compound, symmetry, case, method, theoretical energy gap [eV]
SnSi₆C, No. 6, (100) plane strained biaxially by -1.5%, SOGGA, 0.00
IrSnSe₄, No. 12, (100) plane strained biaxially by -1.6%, HSE06+D3(BJ), 0.00
ZrNbGe2Sb2, P4mm, "-3% biaxial strain in the (001) plane, other dimensions held", r2SCAN meta-GGA, 0.00
BiScF6, R-3, -, DD-r²SCANH+SOC, 8.34